LiCdPSe4 (I-4), Mg substituting for Li, 1 in 5 by PBEsol -> ΔE_sub 0.85 eV
monoclinic Ba2Ca2Sn2AsP3 (Cm) by PBEsol -> heat of formation -0.86 eV/atom
monoclinic Cd2Si2PAs3 (C2), substitutional mercury on the cadmium site (Hg_Cd), 1 in 8 by HSE06 -> computed largest spacing between adjacent energy levels near the Fermi level 1.631 eV, computed HOMO-LUMO energy gap ΔEHL 1.631 eV
hexagonal La2RhAs2(11-20) surface (P63/mmc), 8.5 Å film by r2SCAN+rVV10 -> surface energy 1.34 J/m2
rhombohedral Sr3ZnN (R-3m), substitutional nickel on the zinc site (Ni_Zn), 1 in 7 by PET-OMat-S (machine-learned potential) -> ΔE_sub 1.06 eV
NiAs-type NbS(10-10) surface, 8.5 Å film by PET-OMat-S (machine-learned potential) -> surface energy 0.82 J/m2
orthorhombic BaMo2F8 (Immm), neutral copper in an interstitial position (Cu_i), 33-atom cell, from the pure elements by r²SCAN (remark: not the ground state) -> formation energy E_f 3.39 eV
tetragonal Rh2Pt(100) surface (I4/mmm), 6.8 Å film by WC -> work function φ 4.58 eV
orthorhombic CaMgAuIn(110) surface (Cmc21), 8.2 Å film by TM (remark: doubtful) -> D(E) averaged from about 0.2 eV below to about 0.2 eV above EF 0.557 states/eV per atom
Ca2Mg2Cu (R-3m), (11-20) surface, 7.8 Å film by HSE06 -> work function φ 3.26 eV
monoclinic Sr2ZnNAs (P21/m) by PBEsol -> a 6.842 Å, lattice parameter b 3.998 Å, c 8.501 Å, theoretical density 4.948 g/cm3, average nearest-neighbor distance 2.271 Å, cell angle beta (conventional cell) 108.0 deg
monoclinic Mg3YLu3Co2 (Pm) by r²SCAN -> theoretical density 6.537 g/cm3, average nearest-neighbor distance 2.708 Å, a 7.440 Å, lattice parameter b 3.596 Å, c 8.124 Å, cell angle beta (conventional cell) 109.9 deg
orthorhombic BaCaCuN (Cmcm) by PBEsol -> Voigt–Reuss–Hill shear modulus 25.34 GPa, Young's modulus (Voigt–Reuss–Hill average) 63.69 GPa, highest phonon frequency at q = 0 for the cell used in the calculation 398.9 cm^-1, Hill-averaged Poisson ratio 0.257, speed of sound (longitudinal, polycrystalline) 4.050 km/s, transverse wave speed cT in a polycrystalline solid 2.316 km/s
rhombohedral MgCoO3(0001) surface (R-3), 13.5 Å film by r2SCAN+rVV10 (remark: doubtful: it includes the strain energy of another functional's geometry) -> surface energy 1.27 J/m2
trigonal Pd2Si (P31m), substitutional aluminum on the palladium site (Al_Pd) (4-fold site), 1 in 18 by r²SCAN -> a 6.584 Å, c 3.423 Å, mean dopant–neighbour distance over the 4 closest atoms 2.602 Å, lattice volume change on a per-atom basis 0.696 %
Ag2CuAsO4 (P1), Cd substituting for Cu, 20% Cd by r²SCAN -> a 5.033 Å, lattice parameter b 5.087 Å, c 5.351 Å, mean dopant–neighbour distance over the 2 closest atoms 2.184 Å, lattice volume change on a per-atom basis 2.732 %